DFT results

Task: estimate the vdW-DF-cx result for Ta2MoSe4Te2 (#187).
Answer: computed band gap 0.00 eV

Q: What does PET-OMat-S (machine-learned potential) give for MgZn3S3Te (#160)?
A: The stiffness matrix element C44 is 24.26 GPa, the polycrystalline Poisson's ratio ν (Hill average) is 0.289, the longitudinal acoustic velocity (polycrystalline average) is 4.757 km/s, the vt (polycrystal) is 2.593 km/s and the θD from elastic constants is 302.2 K.

Q: What does DFT (PBEsol) give for Sc2Cu9Ga (P4/mmm)?
A: The stiffness matrix element C33 is 149.3 GPa, the stiffness matrix element C44 is 75.54 GPa, the polycrystalline Poisson's ratio ν (Hill average) is 0.346, the longitudinal acoustic velocity (polycrystalline average) is 4.940 km/s, the vt (polycrystal) is 2.397 km/s and the θD from elastic constants is 338.9 K.

Q: What does rev-vdW-DF2 give for HfZrVS6 (#156) ([11-20], [1-100] shear strain component = +6.75%)?
A: The nearest-neighbor distance averaged over all atoms is 2.448 Å and the maximum first-shell S–neighbour separation r_max is 2.664 Å.

Q: What does HSE06 hybrid DFT give for SrLi2Pd (#63)?
A: The θD from elastic constants is 223.3 K.

Task: estimate the DFT (PBEsol) result for Ti4Mn3Ru (#47) (-1.6% (001) biaxial strain).
Answer: atomic volume 12.9 Å³/atom

Q: What does rSCAN give for rock-salt VN (Fm-3m) (at 8 GPa)?
A: The electronic DOS in a window of about ±0.2 eV centered on the Fermi energy is 0.777 states/eV per atom and the average vF is 4.613 10⁵ m/s.

Task: estimate the r2SCAN meta-GGA result for Ru6Zn5Sn (#65).
Answer: atomic volume 14.1 Å³/atom

Q: What does r2SCAN meta-GGA give for ZrW2NbC4 (#12)?
A: The atomic volume is 11.2 Å³/atom.

Task: estimate the HSE06+D3(BJ) result for C12H4F4Br2O2 (#2).
Answer: computed band gap 2.27 eV

Q: What does r2SCAN meta-GGA give for Cd2AsN3 (#36)?
A: The CBM effective mass is 0.13 mₑ.

Task: estimate the PBEsol+DMFT result for Ti5C4 (#87).
Answer: largest persistent d-electron local moment in the paramagnet 0.070 μB, largest instantaneous d-shell magnetic moment 1.529 μB and quasiparticle mass enhancement 1.118

Task: estimate the PET-OMAD-S (machine-learned potential) result for HfZrTiRuN4 (#10) (+4.5% (001) biaxial strain).
Answer: strain energy 43.94 meV per atom and average in-plane stress (tensile positive) 13.87 GPa

Q: What does DFT-LDA give for Fe4PdPtB4 (#83) (FM ordering)?
A: The electronic DOS in a window of about ±0.4 eV centered on the Fermi energy is 0.768 states/eV per atom, the near-EF spin polarization is -29.06 % and the largest on-site spin moment is 1.733 μB.

Task: estimate the r2SCAN meta-GGA result for BaGa2Te4 (#66).
Answer: D_calc 5.180 g/cm^3, nearest-neighbor distance averaged over all atoms 2.774 Å, lattice parameter a 6.791 Å, lattice parameter b 12.16 Å, c 12.22 Å and ⟨d⟩ from the Ba site to its 8 NNs 3.620 Å

Q: What does DFT-LDA give for LaPd4Si (Cmmm)?
A: The electronic DOS in a window of about ±0.2 eV centered on the Fermi energy is 0.458 states/eV per atom.